Simulation summary

α-cristobalite SiO₂(101) (4.9 single silanols per nm²) with adsorbed SF₆ (associative (non-dissociative) adsorption at 0.61 nm⁻²) was studied in rev-vdW-DF2//r²SCAN+rVV10 (remark: the same calculation in r2SCAN+rVV10 missed its lab check), where its E_slab+ads − E_slab − E_ads,free equals -0.21 eV.
Within r²SCAN+rVV10, HBr adsorbed on amorphous HfO2 with 6.7 F per nm² (coverage 0.84 per nm², intact) (remark: not checked against measurements; one small patch, and a learned potential made the glass; the surface is metastable, as it has a lower form; at best metastable, as a reacted form is lower in r2SCAN+rVV10; a bond of the surface opens) is found to have an E_slab+ads − E_slab − E_ads,free of -0.65 eV.
Hf(NEtMe)4 adsorbed on hydroxylated α-Al2O3(0001), with 15.3 bridging OH per nm² (associative (non-dissociative) adsorption at 0.73 nm⁻²) was studied in HSE06-D3//r²SCAN+rVV10 (remark: not checked against measurements), where its E_slab+ads − E_slab − E_ads,free equals -1.24 eV.
MeCHO adsorbed on Mo(110), with half a layer of O in threefold hollows (2×1) (associative (non-dissociative) adsorption at 0.89 nm⁻²) was studied in rev-vdW-DF2 (remark: not checked against measurements), where its E_slab+ads − E_slab − E_ads,free equals -1.34 eV.
Within optB88-vdW//rev-vdW-DF2, Ru(C5H7O2)3 adsorbed on Si-modified Ru(0001) (15.7 Si adatoms per nm²) (1.59 nm² cell, acac: acetylacetonate) (remark: the same calculation in rev-vdW-DF2 missed its lab check on clean surfaces; the search may have missed a lower arrangement of the layer) is found to have a chemisorption or physisorption energy (negative if bound) of -1.24 eV.
Within optB88-vdW//rev-vdW-DF2, HF on Ir(211) with 14.6 preadsorbed F atoms per nm² (slab cell with a surface area of 1.09 nm²) (remark: the same calculation in rev-vdW-DF2 missed its lab check on clean surfaces; an adsorbed state may be short-lived; the layer has a lower arrangement that the search missed) is found to have a chemisorption or physisorption energy (negative if bound) of -0.26 eV and a change in adsorption energy relative to the clean surface (positive = weaker binding) of 0.03 eV.
Within r²SCAN+rVV10, C₂H₂ on the Si(100)-(2×1):Cl surface, one Cl on every dimer atom (associative (non-dissociative) adsorption at 0.85 nm⁻²) (remark: not checked against measurements; at best metastable, as a reacted form is lower in r2SCAN+rVV10) is found to have an E_slab+ads − E_slab − E_ads,free of -0.15 eV.
Within rev-vdW-DF2//r²SCAN+rVV10, hexafluoroacetylacetone (enol) adsorbed on Ge(100)-(2×1), with one Cl on each dimer atom (associative (non-dissociative) adsorption at 0.78 nm⁻²) (remark: not checked against measurements) is found to have an E_slab+ads − E_slab − E_ads,free of -0.33 eV.
atomic F adsorbed on Rh(111) was studied in r²SCAN+rVV10//rev-vdW-DF2 (remark: the same calculation in rev-vdW-DF2 missed its lab check; the slab's lower magnetic state isn't used), where its chemisorption or physisorption energy (negative if bound) equals -3.75 eV and its formation energy referenced to gas-phase HF and H₂ equals -0.08 eV.